Computed values

Stillinger-Weber (force field) predicts that a 2D slab of MoWSeSTe₂ has a mixing energy relative to isostructural WMoS₂Te₂ and WMoSe₂Te₂ sheets of 0.658 meV/atom.